Calculated properties

formula, case, theory, remark, result
"(111)-oriented Si slab with one Si-H bond per top atom, to which 0.9 HF per nm² is then added", "recoil ejection of F from the surface, kick along the outward normal to the F atom, which has 1 F-Si bond to the surface and is outermost, 1.15 nm² cell at 0 K", r2SCAN molecular dynamics, not checked against measurements, "outward kinetic energy of escaped fluorine (estimated, 6.616 eV recoil) 0.11 eV; outward kinetic energy of escaped fluorine (estimated, 8.462 eV recoil) 2.24 eV"
"Si0.5Ge0.5(100)-(2×1), with one H on each dimer atom, then modified (H replaced by F: 0.8 per nm²)", "recoil ejection of F from the surface, kick along the outward normal to the F atom, which has 1 F-Si bond to the surface and lies 0.06 Å below the highest atom, 1.22 nm² cell at 0 K", r2SCAN molecular dynamics, not checked against measurements, "outward kinetic energy of escaped fluorine (estimated, 6.773 eV recoil) 0.17 eV; outward kinetic energy of escaped fluorine (estimated, 8.454 eV recoil) 2.12 eV"
F-modified W(110) (4.7 F nm⁻² added to the bare surface), "recoil ejection of F from the surface, kick along the outward normal to the F atom, which has 2 F-W bonds to the surface and is outermost, 0.85 nm² cell at 0 K", r2SCAN molecular dynamics, "not checked against measurements; may be off, as the trajectory didn't conserve energy well", "outward kinetic energy of escaped fluorine (estimated, 5.708 eV recoil) 0.19 eV"
"initially bare α-quartz SiO2(0001), closed by siloxane bridges, then modified (added HF: 0.7 per nm²)", "recoil ejection of F from the surface, kick along the outward normal to the F atom, which has 1 F-Si bond to the surface and is outermost, 1.44 nm² cell at 0 K", r2SCAN molecular dynamics, not checked against measurements, "outward kinetic energy of escaped fluorine (estimated, 8.162 eV recoil) 0.03 eV; outward kinetic energy of escaped fluorine (estimated, 10.18 eV recoil) 2.54 eV"
fluorinated monoclinic HfO2(-111) with 18.3 × 10¹⁴ F atoms/cm², "recoil ejection of F from the surface, kick along the outward normal to the F atom, which has 2 F-Hf bonds to the surface and lies 0.78 Å below the highest atom, 1.31 nm² cell at 0 K", r2SCAN molecular dynamics, not checked against measurements, "outward kinetic energy of escaped fluorine (estimated, 8.674 eV recoil) 0.48 eV; outward kinetic energy of escaped fluorine (estimated, 10.46 eV recoil) 2.37 eV"